Ba4Zn2PNAs2 (Pm)
functional: DFT (PBEsol)
directionally averaged hole effective mass (harmonic mean): 0.251 m0

Ag4La3SbO4S4 (I4mm)
functional: hybrid DFT (HSE06)
calculated lowest direct band-gap energy E_dir: 2.804 eV

SrPtGe2 (R-3m)
functional: hybrid DFT (HSE06)
calculated energy gap: 0.00 eV

In2Ga2P3Sb (Cm, No. 8)
functional: DFT (PBEsol)
V/N: 24.8 Å³ per atom

IrAl2 (Fm-3m, No. 225), uniaxial [111] strain of -1%
functional: DFT (r2SCAN)
V/N: 16.6 Å³ per atom

Fe4Pt3Ni (C2/m, No. 12)
functional: EAM (force field)
remark: without LO-TO splitting
highest optical phonon frequency at Γ: 252 cm^-1

Zr3TiSb4 (P-3m1)
functional: DFT (PBEsol)
average DOS within approximately ±0.4 eV of the Fermi level: 0.541 states/eV per atom
highest Γ-point phonon frequency of the simulation cell: 257.4 cm^-1
total energy with respect to the P3m1-ordered phase: 2.776 meV atom⁻¹

MoCu3 (Pmmn, No. 59)
functional: DFT (PBEsol)
mass density: 9.566 g/cm3
average distance from each atom to its closest neighbor: 2.518 Å
a-axis lattice constant: 4.185 Å
cell length b: 5.404 Å
unit-cell edge length c: 4.399 Å
mean distance between the molybdenum site and the 12 closest atoms: 2.611 Å